Simulation summary

- TlIn8Pb2 (space group C2/m): DFT (r2SCAN) enthalpy of formation 0.0 eV/atom